Calculated properties

| formula | case | method | remark | calculated median zone-center bandgap with tail states included [eV] |
|---|---|---|---|---|
| amorphous-phase CaMgSi2O6 | from 5 simulation cells, each containing 110 atoms | PBE0-D3(BJ) on r2SCAN+rVV10 geometries | a learned potential made the glass | 6.47 |